Calculated properties

| crystal | system | functional | remark | desorption energy of the etch product [eV] |
|---|---|---|---|---|
| (11-20) facet of α-AlF3 | reaction AlH3* → Al vacancy + AlH3(g) at a top Al atom (originally bonded to 5 F), cell area 1.39 nm² | RPBE//r²SCAN+rVV10 | not checked against measurements; a state may be metastable | 1.81 |